formula	space group	functional	result
EuGeLi2S2Se2	C2	r2SCAN	principal component of the electric field gradient at the selenium site 32.1 ×10²¹ V/m²; Se quadrupolar asymmetry parameter ηQ 0.15; principal component of the electric field gradient at the sulfur site 14.0 ×10²¹ V/m²; S quadrupolar asymmetry parameter ηQ 0.17; size of the S NMR quadrupolar coupling CQ 23.4 MHz; highest zero-field quadrupole resonance frequency of the S nuclei 11.8 MHz
AlBiMg14	Amm2	r2SCAN	DOS(EF) (with SOC) 0.34 per eV per atom
Br8LiMn2Rb3	P-3m1	r2SCAN+U+rVV10	average electron effective mass 0.57 mₑ
BiPdTe	Pmn21	r2SCAN+rVV10	imaginary part of the dielectric constant due to interband transitions at 3 eV 13; imaginary part of the dielectric constant due to interband transitions at 5 eV 5.6
CeO12Sr3Ti4	Pm	r2SCAN+U	number of electrons in occupied 5d states per Ce atom 1.1; occupied Ce 5d band center relative to the Fermi level -5.87 eV; number of electrons in occupied 4f states per Ce atom 1.2; occupied Ce 4f band center relative to the Fermi level -1.67 eV; number of electrons in occupied 3d states per Ti atom 2.0; occupied Ti 3d band center relative to the Fermi level -5.92 eV
Cu2ScSn2Y	P3m1	r2SCAN	modulus of rigidity 59.4 GPa; Young's modulus (Y) 146 GPa; lateral contraction ratio ν 0.22; theoretical density 6.80 g/cm3; bulk modulus B 86.9 GPa; universal elastic anisotropy index 0.12
AlCrO6V2	R3	r2SCAN+U shifted to the HSE06 gap	ordinary refractive index at 589 nm 2.29; real part of the refractive index for E ∥ c at 589 nm 2.25
O6PuSr3	R-3	r2SCAN	magnetization 0.13 T
Ca2Ir4Ga3Sn	P-4m2	r2SCAN	V/N 19.0 Å³ per atom
Ag4Sb3Se8	R-3m	r2SCAN+rVV10	distance between the nearest silver and selenium atoms 2.53 Å; shortest Ag–Ag distance 2.75 Å; distance between the nearest antimony and selenium atoms 2.81 Å
AlMoNbTi	P4mm	r2SCAN	principal component of the electric field gradient at the aluminum site -1.32 ×10²¹ V/m²; Al quadrupolar asymmetry parameter ηQ 0.00; size of the Al NMR quadrupolar coupling CQ 4.67 MHz; highest zero-field quadrupole resonance frequency of the Al nuclei 1.40 MHz
BiRu2Y5	I4/mcm	r2SCAN	number of electrons in occupied 6p states per Bi atom 3.9; occupied Bi 6p band center relative to the Fermi level -2.96 eV
Ca4Ge3Pd	Pmm2	r2SCAN	plasma frequency ωp 3.08 eV; root-mean-square Fermi velocity 3.96 ×10⁵ m/s; resistivity–mean free path product (ρλ) 24.0 ×10⁻¹⁶ Ω m²; min. plasma freq. 1.69 eV; maximum plasma energy ħω_p 4.45 eV; electrical resistivity times electron mean free path (ρ·λ) for transport along the best axis 13.1 ×10⁻¹⁶ Ω m²
OPPaTc	P4/nmm	r2SCAN	DOS(EF) (with SOC) 0.50 per eV per atom
In3Pd2PtZr3	P-62m	r2SCAN	real part of the relative permittivity at 633 nm 2.1; imaginary part of the dielectric constant at a wavelength of 633 nm 29
CrK3S3	C2/m	r2SCAN+rVV10	E_hull 49 meV/atom; energy of cohesion 3.48 eV per atom; theoretical density 2.27 g/cm3